Compound	Space group	System	Theory	Remark	Result
the gas-phase dissociation Si(O)Me2 → SiMe2 + O	-	-	CCSD(T)//ωB97X-D3(BJ)	not checked against measurements	bond dissociation energy at 0 K 6.54 eV
amorphous indium zinc oxide with an atomic In:Zn ratio of 1:1	-	O atom (bonded to 2 In and 2 Zn; 3.98 Å from the defect) at interstitial H (charge -1; as H on metal; nearest metals In at 1.8 Å, In at 2.0 Å, In at 2.9 Å, In at 2.9 Å and In at 3.0 Å)	LAK on r²SCAN geometries	such values missed their lab check; a learned potential made the glass; usually not the lowest form at this charge	quadrupole coupling C_Q of ¹⁷O 1.95 MHz
bilayer H-MoTe2 at 0° twist with the stacking sequence AbA BcB	-	under +1% biaxial strain, stacking listed bottom to top, anions in uppercase	LDA	not checked against measurements	interlayer spacing between the facing atomic planes 3.298 Å; electrostatic potential step (vacuum above minus below) -76.3 mV; interlayer shear mode of rigid layers 18.6 cm-1; interlayer breathing mode of rigid layers 25.8 cm-1; splitting of the top two valence bands at K 91 meV; mean electrostatic potential at the upper layer's atoms minus the lower's -71.6 mV
CH2 adsorbed on amorphous SiO2 with 4.1 OH per nm²	-	coverage 0.69 per nm², intact	r²SCAN+rVV10	one small patch, and a learned potential made the glass; the surface is metastable, as it has a lower form; at best metastable, as a reacted form is lower in r2SCAN+rVV10	deformation energy of the surface 0.00 eV; deformation energy of the adsorbate 0.00 eV; interaction energy of the deformed adsorbate and surface -0.16 eV; nonlocal dispersion term of the adsorption energy -0.08 eV; zero-point energy change on adsorption 0.04 eV; highest harmonic wavenumber of the adsorbate 3348 cm-1
an isolated pair of neutral Mn and Br atoms	-	lowest electronic state found, relative to the separate atoms	scalar-relativistic r²SCAN	not checked against measurements	interaction energy (2 Å apart) -2.519 eV
amorphous indium gallium zinc oxide (In:Ga:Zn = 1:1:2 in atomic ratio) with interstitial oxygen	-	site with a peroxo group for q = 0, binding Ga (1.93 Å) and In (2.19 Å) through one O, In (2.07 Å) and Zn (2.20 Å) through the other	HSE06	a learned potential made the glass; not checked against measurements, and a related check on crystals missed; a single hole may be bound too weakly; one site in one model	effective correlation energy U -0.49 eV
1T-HfTe2	P-3m1	r2SCAN structure	LAK + Boltzmann transport with a constant relaxation time	the same calculation in r2SCAN missed its lab check on Hall coefficients for a constant mean free path; without dispersion, so weakly bound layers or chains may lie too far apart; its Fermi surface is small, so slight doping could change this greatly; it has a gap, or nearly one, in some functional, so may be no metal; the lattice has imaginary phonons at 295 K in one or more functionals; the mean Hall coefficient's sign depends on the scattering that is assumed; so anisotropic that a polycrystal's value can lie far from the mean	ordinary weak-field Hall coefficient at 295 K (negative if electron-like) (field along a) -168 ×10⁻¹⁰ m³/C; ordinary weak-field Hall coefficient at 295 K (negative if electron-like) (field along c) 1050 ×10⁻¹⁰ m³/C; ordinary weak-field Hall coefficient at 295 K (negative if electron-like) (averaged over directions) 239 ×10⁻¹⁰ m³/C
Rh	Fm-3m	fully relaxed (110)[001] shear deformation	PBEsol	the same calculation in r2SCAN missed its lab check; in r2SCAN an instability sets in before the peak	ideal shear strength (first peak of the true stress) 36.1 GPa
single H substituting for one O in amorphous Ga–Zn oxide of composition Ga:Zn = 1:2	-	site-averaged	r²SCAN	a learned potential made the glass; not checked against measurements	reaction energy per H of filling the vacancy from H2 gas (negative if favourable) (charge 0 when empty and +1 when filled, Fermi level at the conduction band minimum) -0.35 eV; reaction energy per H of filling the vacancy from H2 gas (negative if favourable) (charge +2 when empty and +1 when filled, Fermi level at the conduction band minimum) -0.84 eV
amorphous gallium zinc oxide with an atomic Ga:Zn ratio of 1:5	-	Zn atom (neighbours O at 1.94, 1.95 and 2.01 Å; nearest metal Zn at 2.97 Å; 1.95 Å from the defect) at an O vacancy (charge +1; the missing O was bonded to 1 Ga and 2 Zn; nearest metals Ga at 1.8 Å, Zn at 2.0 Å, Zn at 2.7 Å, Zn at 2.8 Å and Zn at 2.8 Å)	r²SCAN	a learned potential made the glass; this form is never the stable one in HSE06	net s spin on the atom (in its PAW sphere) 0.014 electrons; net p spin on the atom (in its PAW sphere) 0.024 electrons; net d spin on the atom (in its PAW sphere) 0.014 electrons
cubic diamond (C)	-	substitutional vanadium, 300 K, defect conc. 1E20/cm3, q = -1, 2 unpaired e⁻, relaxation-time approx., excl. free-carrier scattering	HSE06 (partly with r²SCAN force constants) + T-matrix and Boltzmann transport	the same calculation in r2SCAN missed its lab check on dopants that give free carriers; leaves out scattering by the defect's spin or reorientation; from a small supercell, whose images affect the defect strongly	phonon frequency (below which 50% of the heat is carried) 5.3 THz; phonon mean free path (below which 50% of the heat is carried) 720 nm
gas-phase reaction [YCl3]2 → 2 YCl3	-	-	ωB97M-V//PBE0-D3(BJ)	not checked against measurements	dissociation enthalpy at 298 K 209.4 kJ/mol; Gibbs energy of reaction at 298 K and 1 bar 159 kJ/mol; Gibbs energy of reaction at 500 K and 1 bar 122 kJ/mol; Gibbs energy of reaction at 700 K and 1 bar 85 kJ/mol
gas-phase protolysis RhCp(CO)2 + CH3OH → Rh(CH3O)(CO)2 + CpH	-	-	transition-state theory with Eckart tunneling on r²SCAN-D4//ωB97X-D3(BJ)	the same calculation in ωB97M-V missed its lab check on rates	log10 of the rate constant in cm³ molecule⁻¹ s⁻¹ (100 °C, high-pressure limit) -30.9; log10 of the rate constant in cm³ molecule⁻¹ s⁻¹ (200 °C, high-pressure limit) -26.1; log10 of the rate constant in cm³ molecule⁻¹ s⁻¹ (300 °C, high-pressure limit) -23.0; log10 of the rate constant in cm³ molecule⁻¹ s⁻¹ (400 °C, high-pressure limit) -21.1
wurtzite AlN with Zn on 25% of the cation sites and W on 8.33% of the cation sites	-	stress-free, one quasi-random Al32Zn12W4N48 cell, uniform polarization reversal through the layered hexagonal structure	HSE06 on r²SCAN+rVV10 geometries	not checked against measurements; a structure wasn't relaxed in its final electronic state; an electronic state is unsure; a structure has almost no gap, so the k-mesh may be too coarse	switching barrier 216.9 meV per formula unit
the gas-phase dissociative ionization e⁻ + PH3 → PH2 + H⁺ + 2 e⁻	-	-	PBE0-D3(BJ)//ωB97X-D3(BJ)	not checked against measurements	thermochemical threshold energy at 0 K 17.00 eV
Si–N bond cleavage in the silicon nitride cluster model Si(NH2)2F-NHSiH3 by HF with acetic acid in aqueous solution	-	with 3 extra water molecules treated explicitly, 1 mol L⁻¹ preassembled etchant, via an associative pathway	PBE0-D3(BJ)/SMD//B3LYP-D4	this method missed its lab check; probably overstates the barrier, as another protonated group would leave first; ωB97M-V's Si-N barriers are far below those from measured etch rates	Gibbs energy barrier at 25 °C (largest rise from the reactants or any minimum reached first, even off the path) 45.8 kJ/mol; log10 of the Eyring rate per bond in s⁻¹ (25 °C, 1 mol/L of preassociated etchant) 4.8